DFT results

DFT-LDA gives a neutral oxygen interstitial defect in Mg2Rh (space group Cmcm, orthorhombic) (36-atom cell, Mg-rich) (remark: doubtful: it includes the strain energy of another functional's geometry) a ΔEf of -3.49 eV.